With r2SCAN, we obtain for a (111)-oriented surface of fluorite neptunium(IV) oxide (12.3 Å film) a largest atomic spin magnetic moment of 2.692 Bohr magnetons.
With GAM, we obtain for Mg2MnO3 (C2/m) a largest atomic spin magnetic moment of 4.502 Bohr magnetons.
Calculations on a substitutional phosphorus impurity at the sulfur site (P_S) (next to 2 Cu and 1 V) in VCu2RbS4 (No. 40) (1 in 16) with r2SCAN (remark: doubtful: the result may have an error that comes from the set-up or the analysis) yield a largest atomic spin magnetic moment of 0.226 Bohr magnetons.
Calculations on a (010)-oriented surface of BiMoO4 (No. 30) (8.1 Å film) with optB86b-vdW yield a largest atomic spin magnetic moment of 2.172 Bohr magnetons.
Calculations on a substitutional gold impurity at the germanium site (Au_Ge) in orthorhombic copper germanate (No. 51) (1 in 6) with r2SCAN+rVV10 (remark: not the ground state) yield a largest atomic spin magnetic moment of 0.688 Bohr magnetons.
Calculations on a neutral calcium monovacancy (V_Ca) in potassium calcium chloride (No. 63) (30-atom cell) with r2SCAN (remark: doubtful: the cell, or its vacuum, may be too small for this result) yield a largest atomic spin magnetic moment of 0.444 Bohr magnetons.
Calculations on a substitutional bismuth impurity at the tantalum site (Bi_Ta) (site 1 of 2) in CrTa2Se4Te2 (No. 156) (1 in 8) with r2SCAN+rVV10 yield a largest atomic spin magnetic moment of 2.943 Bohr magnetons.
Calculations on a (100)-oriented surface of Co3Fe5 (No. 139) (5.9 Å film) with HISS yield a largest atomic spin magnetic moment of 3.271 Bohr magnetons.